Hf4Pd3Se (hafnium palladium selenide) (Im-3m, No. 229) / DFT-PBEsol / ΔE_f -0.6 eV atom⁻¹
TlNbSe3 (thallium niobium selenide) (P2_12_12_1, No. 19) / r2SCAN+rVV10 / ΔE_f -0.8 eV atom⁻¹
Th-Pt-In-Sn compound ThPt15In2Sn2 (R-3m, No. 166) / DFT-r2SCAN / ΔE_f -0.5 eV atom⁻¹
Li2AgBi (F-43m) / DFT-r2SCAN / ΔE_f -0.4 eV atom⁻¹
HfMo6S8 (hafnium molybdenum sulfide) (P-1, No. 2) / DFT-r2SCAN / ΔE_f -1.0 eV atom⁻¹
MgNi3O6 (magnesium nickel oxide) (Cmmm, No. 65) / DFT-r2SCAN / ΔE_f -1.4 eV atom⁻¹
B3 Be1 La1 O7 (Pc, No. 7) / DFT-r2SCAN / ΔE_f -3.0 eV atom⁻¹
Ga7N6 (gallium nitride) (R3m, No. 160) / DFT-r2SCAN / ΔE_f -0.6 eV atom⁻¹
SnIrTe (tin iridium telluride) (P2_13, No. 198) / r2SCAN+rVV10 / ΔE_f -0.3 eV atom⁻¹
LaAgO3 (lanthanum silver oxide) (R-3c, No. 167) / DFT-r2SCAN / ΔE_f -1.9 eV atom⁻¹
MgSc6SiO12 (R-3) / DFT-r2SCAN / ΔE_f -3.6 eV atom⁻¹
Pb3Cu2O4 (lead copper oxide) (P4/mnc, No. 128) / r2SCAN+U / ΔE_f -1.0 eV atom⁻¹
Li-Sc-Cu compound LiSc2Cu (F-43m, No. 216) / DFT-r2SCAN / ΔE_f 0.2 eV atom⁻¹
Ni-Rh-Ir compound Ni2RhIr2 (C2/m, No. 12) / DFT-r2SCAN / ΔE_f 0.0 eV atom⁻¹
Ge1 Te2 Tl1 (P2_1/c, No. 14) / r2SCAN+rVV10 / ΔE_f -0.2 eV atom⁻¹
wurtzite AlN / DFT-r2SCAN / ΔE_f -1.6 eV atom⁻¹; vs measured: formation enthalpy = -318 kJ/mol (298.15 K)
Nb-Pt-Ga compound NbPtGa (F-43m, No. 216) / DFT-r2SCAN / ΔE_f -0.7 eV atom⁻¹
La4MgW8O27 (lanthanum magnesium tungsten oxide) (P-3c1, No. 165) / r2SCANh / ΔE_f -2.7 eV atom⁻¹
Bi8TiF6 (bismuth titanium fluoride) (P1, No. 1) / DFT-r2SCAN / ΔE_f -1.6 eV atom⁻¹
HgBe3Te4 (C2) / HSEsol / ΔE_f -0.4 eV atom⁻¹
TiTa3O6 (R-3), no spin / DFT-HSE06 / ΔE_f -2.7 eV atom⁻¹
HgF2 (mercury fluoride) (P4_2/mnm, No. 136) / DFT-r2SCAN / ΔE_f -1.6 eV atom⁻¹; vs measured: HgF2 (Fm-3m): formation enthalpy = -405 kJ/mol (298 K)
Ge1 Se1 (P2_13, No. 198) / r2SCAN+rVV10 / ΔE_f -0.2 eV atom⁻¹; vs measured: Ge1 Se1 (Pnma): formation enthalpy = -50.3 kJ/mol, or -0.261 eV/atom (298.15 K, fluorine combustion calorimetry)
B2 N1 Sc2 (R-3m, No. 166) / DFT-PBEsol / ΔE_f -1.3 eV atom⁻¹